Computed values

At the LDA+U level, Zn2MgWO6 [I4/m] (remark: without LO-TO splitting) shows a maximum zone-center phonon frequency (no LO-TO splitting) of 1002 cm^-1.